DFT results

compound  system  theory  remark  initial-state O 1s binding-energy shift (relative to its element's mean in the defect-free film) [eV]  initial-state O 1s binding-energy shift (relative to the same atom without the defect) [eV]
amorphous Ga-Zn oxide (Ga:Zn = 1:1)  O atom (bonded to 2 Ga and 2 Zn; 2.67 Å from the defect) at interstitial H (charge -1; as H on metal; nearest metals Zn at 1.6 Å, Zn at 1.6 Å, Ga at 2.7 Å, Ga at 3.0 Å and Ga at 3.4 Å)  r²SCAN  not checked against measurements; a learned potential made the glass; usually not the lowest form at this charge; includes a lasting rearrangement of the glass; without the cell's charged background, about 0.2 eV higher per unit of positive charge; with the core hole its sign may differ  0.66  0.13
a-InGaZnO (In:Ga:Zn = 1:3:6)  O atom (bonded to 1 Ga and 2 Zn; to 1 Ga and 3 Zn without the defect; 3.21 Å from the defect) at interstitial H (charge -1; as H on metal; nearest metals Zn at 1.6 Å, Zn at 1.8 Å, Ga at 2.5 Å, Zn at 3.1 Å and Zn at 3.3 Å)  r²SCAN  not checked against measurements; a learned potential made the glass; usually not the lowest form at this charge; without the cell's charged background, about 0.2 eV higher per unit of positive charge; with the core hole its sign may differ  -0.58  -0.30
amorphous indium zinc oxide with an atomic In:Zn ratio of 2:1  O atom (bonded to 1 In and 2 Zn; 1.99 Å from the defect) at interstitial H (charge +1; as a hydroxyl; nearest metals Zn at 2.4 Å, Zn at 2.6 Å, In at 2.7 Å, In at 2.9 Å and In at 2.9 Å)  r²SCAN  not checked against measurements; a learned potential made the glass; without the cell's charged background, about 0.2 eV higher per unit of positive charge; with the core hole its sign may differ  -0.02  0.27
amorphous In-Ga-Zn oxide (In:Ga:Zn = 1:4:1)  O atom (bonded to 2 Ga and 1 Zn; 3.69 Å from the defect) at an O vacancy holding one H (charge -1; as H on metal; the missing O was bonded to 1 In, 1 Ga and 1 Zn; nearest metals Zn at 2.2 Å, Ga at 2.2 Å, In at 2.5 Å, Ga at 2.8 Å and Zn at 3.1 Å)  r²SCAN  not checked against measurements; a learned potential made the glass; it may ionize in a larger cell; metals trap two of the electrons, and in HSE06 such forms are almost never as stable as charge +1; without the cell's charged background, about 0.2 eV higher per unit of positive charge; with the core hole its sign may differ  0.33  -0.10
amorphous indium zinc oxide with an atomic In:Zn ratio of 5:1  O atom (bonded to 3 In; to 4 In without the defect; 2.97 Å from the defect) at interstitial H (charge -1; as a hydroxyl; nearest metals In at 2.7 Å, In at 2.7 Å, In at 2.9 Å, In at 3.3 Å and In at 3.3 Å)  r²SCAN  not checked against measurements; a learned potential made the glass; metals trap two of the electrons, and in HSE06 such forms are almost never as stable as charge +1; includes a lasting rearrangement of the glass; without the cell's charged background, about 0.2 eV higher per unit of positive charge; with the core hole its sign may differ  -0.28  0.02
amorphous In-Zn oxide (In:Zn = 1:1)  O atom (bonded to 1 In and 2 Zn; 3.45 Å from the defect) at interstitial H (charge +1; as a hydroxyl; nearest metals In at 2.4 Å, Zn at 2.4 Å, In at 2.7 Å, Zn at 2.7 Å and In at 2.7 Å)  r²SCAN  not checked against measurements; a learned potential made the glass; without the cell's charged background, about 0.2 eV higher per unit of positive charge; with the core hole its sign may differ  -0.38  0.12
amorphous Ga-Zn oxide (Ga:Zn = 2:1)  O atom (bonded to 3 Ga; 3.66 Å from the defect) at an O vacancy holding two H (charge +2; as one H on metal and a hydroxyl; the missing O was bonded to 2 Ga and 2 Zn; nearest metals Ga at 1.9 Å, Zn at 1.9 Å, Ga at 2.4 Å, Zn at 2.5 Å and Zn at 3.3 Å)  r²SCAN  not checked against measurements; a learned potential made the glass; without the cell's charged background, about 0.2 eV higher per unit of positive charge; with the core hole its sign may differ  -0.05  0.12
amorphous In-Zn oxide (In:Zn = 1:2)  O atom (bonded to 1 In and 3 Zn; 3.18 Å from the defect) at interstitial H (charge -1; as H on metal; nearest metals In at 1.9 Å, In at 2.0 Å, Zn at 2.8 Å, In at 2.9 Å and Zn at 3.1 Å)  r²SCAN  not checked against measurements; a learned potential made the glass; usually not the lowest form at this charge; without the cell's charged background, about 0.2 eV higher per unit of positive charge; with the core hole its sign may differ  -0.36  0.07
amorphous form of Ga$_2$O$_3$  O atom (bonded to 3 Ga; 2.96 Å from the defect) at an O vacancy (charge +2; the missing O was bonded to 3 Ga; nearest metals Ga at 1.7 Å, Ga at 2.0 Å, Ga at 2.8 Å, Ga at 3.3 Å and Ga at 3.3 Å)  r²SCAN  not checked against measurements; a learned potential made the glass; includes a lasting rearrangement of the glass; without the cell's charged background, about 0.2 eV higher per unit of positive charge; with the core hole its sign may differ  -0.07  0.13
amorphous indium gallium oxide with an atomic In:Ga ratio of 1:2  O atom (bonded to 3 In and 1 Ga; 3.60 Å from the defect) at an O vacancy holding one H (charge -1; as H on metal; the missing O was bonded to 3 Ga; nearest metals Ga at 1.9 Å, Ga at 2.2 Å, Ga at 2.5 Å, Ga at 2.5 Å and Ga at 2.9 Å)  r²SCAN  not checked against measurements; a learned potential made the glass; metals trap two of the electrons, and in HSE06 such forms are almost never as stable as charge +1; includes a lasting rearrangement of the glass; without the cell's charged background, about 0.2 eV higher per unit of positive charge; with the core hole its sign may differ  -0.15  -0.19
amorphous In-Ga-Zn oxide (In:Ga:Zn = 3:1:1)  O atom (neighbours In at 2.01 Å (which has 5 O), In at 2.05 Å (5 O), In at 2.09 Å (5 O); 2.54 Å from the defect) at an O vacancy with one H 2.9 Å away (charge -1; as H on metal; the missing O was bonded to 2 In, 1 Ga and 1 Zn; the metals nearest to the vacant site are In at 1.4 Å, Ga at 1.7 Å, In at 2.5 Å, Zn at 2.5 Å and In at 3.6 Å)  r²SCAN  not checked against measurements; a learned potential made the glass; metals trap two of the electrons, and in HSE06 such forms are almost never as stable as charge +1; without the cell's charged background, about 0.2 eV higher per unit of positive charge; with the core hole its sign may differ  -0.64  -0.54
amorphous form of In$_2$O$_3$  O atom (bonded to 4 In; 2.92 Å from the defect) at interstitial H (charge -1; as H on metal; nearest metals In at 1.8 Å, In at 2.0 Å, In at 3.1 Å, In at 3.2 Å and In at 3.2 Å)  r²SCAN  not checked against measurements; a learned potential made the glass; usually not the lowest form at this charge; without the cell's charged background, about 0.2 eV higher per unit of positive charge; with the core hole its sign may differ  0.26  0.03
amorphous indium zinc oxide with an atomic In:Zn ratio of 1:3  O atom (bonded to 2 In and 2 Zn; to 1 In and 2 Zn without the defect; 3.76 Å from the defect) at an O vacancy (charge 0; the missing O was bonded to 4 Zn; nearest metals Zn at 1.2 Å, Zn at 1.5 Å, Zn at 2.6 Å, Zn at 3.0 Å and Zn at 3.0 Å)  r²SCAN  not checked against measurements; a learned potential made the glass; it may ionize in a larger cell; includes a lasting rearrangement of the glass; with the core hole its sign may differ  -0.06  0.28
a-InGaZnO (In:Ga:Zn = 5:1:3)  O atom (bonded to 2 In and 1 Ga; 3.44 Å from the defect) at an O vacancy (charge 0; the missing O was bonded to 2 In, 1 Ga and 1 Zn; nearest metals In at 1.7 Å, In at 1.9 Å, Zn at 2.6 Å, Ga at 3.2 Å and Ga at 3.3 Å)  r²SCAN  not checked against measurements; a learned potential made the glass; with the core hole its sign may differ  -0.03  -0.20
amorphous Ga-Zn oxide (Ga:Zn = 5:1)  O atom (bonded to 3 Ga; 3.74 Å from the defect) at interstitial H (charge -1; as a hydroxyl; nearest metals Ga at 2.3 Å, Ga at 2.4 Å, Ga at 2.4 Å, Zn at 2.7 Å and Ga at 3.1 Å)  r²SCAN  not checked against measurements; a learned potential made the glass; metals trap two of the electrons; includes a lasting rearrangement of the glass; without the cell's charged background, about 0.2 eV higher per unit of positive charge; with the core hole its sign may differ  0.41  -0.06
low-density amorphous InGaZnO$_4$ (5.53 g/cm³)  O atom (bonded to 2 In and 1 Ga; 3.54 Å from the defect) at interstitial H (charge +1; as a hydroxyl; nearest metals In at 2.7 Å, In at 2.8 Å, In at 3.0 Å, Ga at 3.2 Å and Ga at 3.3 Å)  r²SCAN  not checked against measurements; a learned potential made the glass; includes a lasting rearrangement of the glass; without the cell's charged background, about 0.2 eV higher per unit of positive charge; with the core hole its sign may differ  -0.10  -0.41